First-principles data

When an In atom (bonded to 5 O at 2.07 to 2.24 Å) in amorphous InGaZnO4 of low density (5.24 g/cm³) (defect-free, quenched sample 6) is calculated with r2SCAN (remark: such values missed their lab check, which had only other elements; a learned potential made the glass), the quadrupole coupling C_Q of ¹¹⁵In is 75 MHz and the field-gradient asymmetry η is 0.65.